First-principles data

Task: estimate the DFT (r2SCAN) result for an O atom (bonded to 3 Ga; 2.68 Å from the defect) at an O vacancy holding one H (charge -1; as H on metal; the missing O was bonded to 1 In, 2 Ga and 1 Zn; nearest metals Zn at 1.8 Å, Ga at 2.2 Å, Ga at 2.4 Å, In at 2.5 Å and Ga at 2.9 Å) in InGaZnO4 with an amorphous structure (remark: not checked against measurements; a learned potential made the glass; it may ionize in a larger cell; metals trap two of the electrons, and in HSE06 such forms are almost never as stable as charge +1; includes a lasting rearrangement of the glass; without the cell's charged background, about 0.2 eV higher per unit of positive charge; with the core hole its sign may differ).
Answer: O 1s binding energy shift in the initial-state approximation, relative to the O mean in the pristine film -0.15 eV and ΔE_B(O 1s, initial state) with respect to the same site in the defect-free cell -0.08 eV